DFT results

At the HISS level, interstitial oxygen near the Si(001)/SiO2 interface (model 2) (in a-SiO2, 5.7 Å from interface 2, nearest neighbours 1 O + 1 Si (q = 0) and 2 Si (q = -2)) (remark: one site in one model; shallow levels aren't counted) shows a stable charge with the Fermi level at the VBM of Si of 0.00 e and a stable charge with the Fermi level at the CBM of Si of -2 e.